Computed values

elementary step cyclo[C(CHC)CH(O)CCHCHCH]* + O* -> cyclo[C(CHC)CCHCHCCH(O)]* + OH* on the Ru(10-15) surface by rev-vdW-DF2 (remark: this method missed its lab check) -> barrier height from the separately adsorbed reactants 1.75 eV
conversion of adsorbed MoOCl4 and adsorbed boron into adsorbed MoOCl3 and adsorbed BCl on Mo(321) by optB88-vdW//rev-vdW-DF2 (remark: the same calculation in rev-vdW-DF2 missed its lab check; a much lower path may exist; only an estimate, as no saddle converged; further bonds break past the saddle) -> barrier height from the separately adsorbed reactants 1.66 eV